First-principles data

When a complex of a B atom occupying a Si lattice site and interstitial C in 4H-SiC (P63mc, #186) (4H polytype, charge -1, on the Si site with 4 C at 1.88 to 1.89 Å) is calculated with r²SCAN (remark: such values missed their lab check), the initial-state C 1s core-level binding energy shift relative to the pristine crystal for an atom 0.7 Å from the defect center is -0.30 eV, the initial-state C 1s ΔBE referenced to the defect-free host (1 atom, distance to defect center 1.9 Å, algebraic minimum over 2 nonequivalent sites at that distance) is -0.77 eV, the C 1s BE(defective) − BE(pristine), initial state only, 2-atom mean for the higher-valued of 2 kinds of site at 1.9 Å from the defect centre is 0.02 eV, the initial-state C 1s core-level binding energy shift relative to the pristine crystal for an atom 2.1 Å from the defect center is -0.23 eV, the initial-state Si 2p core-level binding energy shift relative to the pristine crystal for an atom 2.6 Å from the defect center is -0.35 eV and the initial-state Si 2p core-level binding-energy shift relative to the perfect crystal, averaged over 2 atoms 2.9 Å from the defect center is -0.56 eV.